{"formula": "orthorhombic CaMgSn2O6", "sg": "No. 44", "xc": "rigid-ion Morse (force field)", "elastic Debye temperature [K]": 581.6}
{"formula": "monoclinic Sc5Au", "sg": "No. 12", "xc": "r2SCAN+D3(BJ)", "computed band gap [eV]": 0.00}
{"formula": "orthorhombic PbSi7C2Ge6", "sg": "No. 44", "case": "+1.6% [001] uniaxial strain", "xc": "HSE06", "computed band gap [eV]": 0.00}
{"formula": "cubic YGaF6", "sg": "No. 225", "xc": "TASK", "remark": "doubtful", "hole mass (harmonic mean over directions) [m_e]": 4.322}
{"formula": "tetragonal BaCu2As2", "sg": "No. 129", "case": "with the lattice vectors of BaCu2Sb2", "xc": "HSE06", "density of states within about 0.2 eV of the Fermi level [states/eV per atom]": 0.366}
{"formula": "cubic strontium indate", "sg": "No. 227", "xc": "PBEsol", "remark": "without LO-TO splitting", "highest zone-center phonon [cm⁻¹]": 581}
{"formula": "NiAg", "sg": "R-3m", "xc": "r2SCAN", "volume [Å³ per atom]": 14.0}
{"formula": "tetragonal silver zinc tin sulfide", "sg": "No. 121", "case": "biaxial ε∥ = +1%, (110) plane", "xc": "PBEsol", "remark": "without LO-TO splitting", "highest zone-center phonon [cm⁻¹]": 327}
{"formula": "RbCa4P2As", "sg": "P4/mmm", "xc": "LDA", "remark": "without LO-TO splitting", "highest zone-center phonon [cm⁻¹]": 291}
{"formula": "Ga2Se2Te", "sg": "I41md", "case": "+4.5% biaxial strain in the (100) plane", "xc": "r2SCAN", "computed band gap [eV]": 1.70}
{"formula": "cubic ScAgCuIn", "sg": "No. 216", "case": "biaxial ε∥ = -2%, (001) plane", "xc": "HISS", "volume [Å³ per atom]": 17.7}
{"formula": "tetragonal Be2SSe", "sg": "No. 122", "case": "under an applied pressure of 8 GPa", "xc": "r2SCAN", "volume [Å³ per atom]": 14.6}
{"formula": "monoclinic K2TlGaSe6", "sg": "No. 8", "xc": "PBEsol", "bulk modulus [GPa]": 20}
{"formula": "orthorhombic Ti3MoC2N2", "sg": "No. 65", "xc": "PBEsol", "remark": "without LO-TO splitting", "highest zone-center phonon [cm⁻¹]": 725}
{"formula": "monoclinic Ba2Ag5LaSe5S", "sg": "No. 8", "xc": "r2SCAN+rVV10", "formation energy [eV per atom]": -1.23}
{"formula": "RbInSe", "sg": "Cmcm", "case": "+1% uniaxial strain along [010]", "xc": "r2SCAN", "energy relative to the unstrained cell [meV/atom]": 0.431, "uniaxial stress, positive in tension [GPa]": 0.403}